cubic HfRu₂Ge [No. 225], (110) surface plane, film thickness 8.8 Å
functional: r²SCAN+SOC
N(E) within ~0.2 eV of EF: 0.459 states/eV per atom

NaBa₂RuO₆, (110) slab, thickness ≈ 12 Å
functional: r2SCAN meta-GGA
N(E) within ~0.2 eV of EF: 0.396 states/eV per atom
spin polarization around the Fermi energy: 99.28 %
maximum atom-resolved spin moment: 0.701 Bohr magnetons

hexagonal Sc₃Ru₂NiSn₃ [No. 189]
functional: HSE06 hybrid DFT
N(E) within ~0.2 eV of EF: 0.543 states/eV per atom

orthorhombic ZrPtPd₂ [No. 63]
functional: HSE06 hybrid DFT
N(E) within ~0.2 eV of EF: 0.211 states/eV per atom

tetragonal Mo₄Cr₃ [No. 139], (100) surface plane, film thickness 4.5 Å
functional: HISS
remark: doubtful
N(E) within ~0.2 eV of EF: 0.650 states/eV per atom

SrPdGa2 [R-3m], (11-20) surface, 4.3 Å film
functional: r2SCAN meta-GGA
N(E) within ~0.2 eV of EF: 0.533 states/eV per atom

YPd2Sn, (110) film, about 7 Å thick, with Au for the outermost Pd
functional: r2SCAN meta-GGA
N(E) within ~0.2 eV of EF: 0.432 states/eV per atom

hexagonal Sc₃RuAl₃Sn₂ [No. 189], (101̄0) surface plane, film thickness 18.0 Å
functional: r²SCAN+rVV10
N(E) within ~0.2 eV of EF: 0.371 states/eV per atom

ZrTaSi [I4/mmm], (001) surface, 7.3 Å film
functional: r2SCAN meta-GGA
remark: doubtful
N(E) within ~0.2 eV of EF: 0.542 states/eV per atom

orthorhombic MoPd₂ [No. 63], (001) surface plane, film thickness 11.1 Å
functional: HSE06 hybrid DFT
N(E) within ~0.2 eV of EF: 0.594 states/eV per atom

orthorhombic NbW₂Mo [No. 71], (010) surface plane, film thickness 4.5 Å
functional: HSE06 hybrid DFT
N(E) within ~0.2 eV of EF: 0.851 states/eV per atom

VGe2 [I4/mmm], (100) surface, 6.5 Å film
functional: GGA-PBEsol
N(E) within ~0.2 eV of EF: 0.643 states/eV per atom

rhombohedral Mg₅Y [No. 155], (101̄0) surface plane, film thickness 8.0 Å
functional: GGA-PBEsol
N(E) within ~0.2 eV of EF: 0.790 states/eV per atom

ScRu₂Bi, (110) slab, approximately 9 Å thick, with Fe on the outermost Ru sites
functional: HSE06 hybrid DFT
N(E) within ~0.2 eV of EF: 0.377 states/eV per atom
spin polarization around the Fermi energy: -34.65 %
maximum atom-resolved spin moment: 3.074 Bohr magnetons

orthorhombic MnFe₂Co₃ [No. 65]
functional: DFT-LDA
N(E) within ~0.2 eV of EF: 1.454 states/eV per atom
spin polarization around the Fermi energy: -19.05 %
maximum atom-resolved spin moment: 2.505 Bohr magnetons

thorium nitride, (001) slab, approximately 13 Å thick, with Sc on the outermost Th sites
functional: GGA-PBEsol
N(E) within ~0.2 eV of EF: 0.217 states/eV per atom

Y6AuAg5 [P2/m], (001) surface, 15.2 Å film
functional: GGA-PBEsol
N(E) within ~0.2 eV of EF: 0.807 states/eV per atom

tetragonal TiNi₃Zn₂ [No. 123]
functional: GGA-PBEsol
N(E) within ~0.2 eV of EF: 0.661 states/eV per atom

tetragonal Y₂RuF₂ [No. 139], (100) surface plane, film thickness 3.5 Å
functional: vdW-DF-C09
N(E) within ~0.2 eV of EF: 0.215 states/eV per atom

Au2Cu3Al2 [C2/m], (001) surface, 12.6 Å film
functional: HSE06 hybrid DFT
N(E) within ~0.2 eV of EF: 0.320 states/eV per atom

cubic TiCu₂Ga [No. 225], (110) surface plane, film thickness 6.3 Å
functional: HSE03
N(E) within ~0.2 eV of EF: 0.554 states/eV per atom

La₆Ag₅Al, (010) slab, ~8 Å thick ({110} of the parent cubic lattice), outermost Ag replaced by Zn
functional: HSE12s
remark: doubtful
N(E) within ~0.2 eV of EF: 0.811 states/eV per atom

tetragonal Pd₆SnTe₂ [No. 107], (100) surface plane, film thickness 8.0 Å
functional: optB88-vdW
N(E) within ~0.2 eV of EF: 0.587 states/eV per atom

trigonal HfNbSnS₆ [No. 149], 2D form, 2 monolayers
functional: MS0
N(E) within ~0.2 eV of EF: 0.225 states/eV per atom

tetragonal Nb₂WSi₂ [No. 127], (100) surface plane, film thickness 13.1 Å
functional: HSE06 hybrid DFT
N(E) within ~0.2 eV of EF: 0.333 states/eV per atom

hexagonal CoCu₂ [No. 187], (112̄0) surface plane, film thickness 3.7 Å
functional: GGA-PBEsol
N(E) within ~0.2 eV of EF: 0.759 states/eV per atom
maximum atom-resolved spin moment: 1.912 Bohr magnetons

CrIr5 [P-62m], (10-10) surface, 8.1 Å film
functional: GGA-PBEsol
N(E) within ~0.2 eV of EF: 1.404 states/eV per atom
spin polarization around the Fermi energy: 5.63 %
maximum atom-resolved spin moment: 0.779 Bohr magnetons

monoclinic Hf₂TiSe₂Te₄ [No. 12], 2D form, 2 monolayers
functional: DFT-LDA
N(E) within ~0.2 eV of EF: 0.283 states/eV per atom

orthorhombic TiIr₂ [No. 65], (100) surface plane, film thickness 7.7 Å
functional: DFT-LDA
N(E) within ~0.2 eV of EF: 0.900 states/eV per atom

cubic cerium monoxide [No. 225], (001) surface plane, film thickness 14.8 Å
functional: r²SCAN+D3(BJ)
N(E) within ~0.2 eV of EF: 1.417 states/eV per atom

ScRuIn, (101̄0) slab, approximately 11 Å thick, indexed in the ordered unit cell, with Cd on the outermost In sites
functional: r2SCAN meta-GGA
N(E) within ~0.2 eV of EF: 0.693 states/eV per atom

Ca6PdBi2, (10-10) film, about 7 Å thick (on the ordered crystal's own axes)
functional: r2SCAN meta-GGA
N(E) within ~0.2 eV of EF: 0.500 states/eV per atom